DFT results

| compound | space group | case | theory | remark | result |
|---|---|---|---|---|---|
| a-InZnO (In:Zn = 1:5) | - | Zn atom (bonded to 4 O; 3.31 Å from the defect) at an O vacancy with one H 2.3 Å away (charge -1; as H on metal; the missing O was bonded to 1 In and 4 Zn; the metals nearest to the vacant site are Zn at 1.5 Å, Zn at 1.7 Å, Zn at 2.0 Å, Zn at 2.4 Å and In at 2.4 Å) | HSE06 on r2SCAN geometries | such values missed their lab check; a learned potential made the glass; it may ionize in a larger cell; metals trap two of the electrons, and in HSE06 such forms are almost never as stable as charge +1 | quadrupole coupling C_Q of ⁶⁷Zn -11.2 MHz |
| reaction Ni(iPr-amd)2* → Ni(iPr-amd)* + iPr-amd* on Ni/Si-terminated NiSi(111) precovered with 3.9 CH3 per nm² | - | 1.54 nm² cell, iPr-amd: N,N'-diisopropylacetamidinate | r2SCAN+rVV10//rev-vdW-DF2 | the same calculation in rev-vdW-DF2 missed its lab check on clean surfaces' barriers; the surface itself rearranges; the layer rearranges into a higher form than its reference, and a lower one may exist; a lower path may have been missed; any barrier to entering the layer is left out | energy of the transition state relative to the gas-phase reactant -0.96 eV |
| aqueous species Y(C4H5O6)(H2O)6²⁺ | - | dodecahedral, singlet, ligand bound by 1 alcohol OH and 1 carboxyl O, protonated at alcohol O, carboxyl O and coordinated alcohol O; ligand, in any protonation state: L-tartrate | ωB97M-V/SMD//B3LYP-D4 with no outer waters | - | Wiberg bond order from Y to the ligand's carboxyl O 0.39; Wiberg bond order from Y to the ligand's alcohol OH 0.30; lowest Wiberg bond order from Y to water 0.30; highest Wiberg bond order from Y to water 0.33 |
| GaN | No. 186 | interstitial nitrogen at an undissociated basal-plane screw dislocation, Burgers vector 1/3⟨11-20⟩, line along ⟨11-20⟩, core structure: shuffle set, in the middle of a six-membered ring, one defect per 12.7 Å of line | DFT (r2SCAN) | this method missed its lab check in Si | binding energy to the dislocation (positive if they attract, Fermi level 0.16 eV above the valence band) 2.31 eV; binding energy to the dislocation (positive if they attract, Fermi level 2.15 eV above the valence band) 3.71 eV |
| HfO2 | Pca21 | Ta on Hf's site next to Zr on Hf's site, charge 0, spin 1/2, about C1 symmetry, nucleus: Hf with 7 O at 2.04 to 2.24 Å, 3.5 Å from the atom with the most spin | r2SCAN on HSE06 geometries | the electron may be partly the host's own | net spin on the atom (in its Voronoi cell) 0.004 electrons |
| HCO adsorbed on Ru(10-15) with a precoverage of 5.9 C2H5 nm⁻² | - | 1.35 nm² surface supercell | rev-vdW-DF2 | the layer rearranges into a higher form than its reference, and a lower one may exist; the layer has a lower arrangement that the search missed; the search may have missed a lower arrangement of the layer | net Bader charge on the adsorbate -0.82 e; work function change on adsorption 0.11 eV; highest harmonic wavenumber of the adsorbate 1929 cm-1 |
| AlN | - | Si–Sc defect pair (Si_{Al}–Sc_{Al}), charge 0, spin 1/2, about C1 symmetry, nucleus: N with 4 Al at 1.86 to 1.90 Å, 3.58 Å from the atom with the most spin | r2SCAN on HSE06 geometries | in a test radical the isotropic part was over 25% off the all-electron value | isotropic ¹⁴N hyperfine coupling a 39.0 MHz; axial ¹⁴N hyperfine coupling b (A∥ = a + 2b) 2.16 MHz |
| α-cristobalite SiO2(101) surface with 4.9 single silanol groups per nm² | - | Cl atom (in Cl2H2O2W; bonded to W; accepting an H bond from O) of the adsorbed product of the step O-WCl3(OH)* + H2O → O-WCl2(OH)2* + HCl (earlier: WCl5 binds at O-H and loses Cl as HCl, then H2O replaces the grafted group's Cl with OH, releasing HCl), θ = 0.61 nm⁻² | r2SCAN ΔSCF on r2SCAN+rVV10 geometries | its lab check passed, but had no case like this; the product may have lower forms | core-level Cl 2p3/2 binding energy (from the vacuum level of the adsorbate-free surface, calibrated to one measured line) 204.23 eV |
| a-InZnO (In:Zn = 1:2) | - | In atom (bonded to 5 O; 2.68 Å from the defect) (the lower in coupling of 2 such) at interstitial H (charge -1; as a hydroxyl; nearest metals Zn at 2.5 Å, Zn at 2.6 Å, Zn at 2.6 Å, In at 2.7 Å and In at 2.7 Å) | HSE06 on r2SCAN geometries | such values missed their lab check, which had only other elements; a learned potential made the glass; it may ionize in a larger cell; metals trap two of the electrons, and in HSE06 such forms are almost never as stable as charge +1; includes a lasting rearrangement of the glass | quadrupole coupling C_Q of ¹¹⁵In 263 MHz |
| zircon-type HfSiO4 | - | H–Si defect pair (H_{i}–Si_{Hf}), charge -1, atom: O with 2 Si at 1.66 to 1.67 Å and 1 Hf at 2.30 Å, 1.7 Å from the defect | r2SCAN ΔSCF | such values missed their lab check | core-level O 1s binding-energy shift (relative to the perfect crystal) 1.23 eV; initial-state part of the O 1s shift (relative to the perfect crystal) 0.93 eV; final-state (screening) part of the O 1s shift (relative to the perfect crystal) 0.30 eV |
| bare α-Al2O3(0001) | - | band of the antisymmetric C-H stretch of CH3 bonded to N (mixed with the antisymmetric C-H stretch of CH3 bonded to Si; the higher in wavenumber of 2 such; 2 modes per cell) at the reacting site after the step SiMe2(NMe2)2 → SiMe2(NMe2)* + NMe2*, 1.4 nm² cell | DFT-PBEsol | other bonds also changed, which the equation doesn't show; the product may have lower forms | mean length of the stretching bonds 1.102 Å |
| Ge(001)-(2×1):H surface, apart from the reacting sites | - | reaction Ga(C2H5)3(g) → Ga(C2H5)2* + C2H5* (dissociative adsorption) at the two atoms of one dimer (bare Ge and bare Ge), surface cell area 2.56 nm² | rev-vdW-DF2//r2SCAN+rVV10 | r2SCAN+rVV10 missed its lab check on barriers | activation barrier (from the adsorbed state) 0.51 eV; transition-state energy (relative to the separated reactants) -0.31 eV; reverse barrier 1.80 eV; overall barrier (largest rise from any state to a later one) 0.51 eV |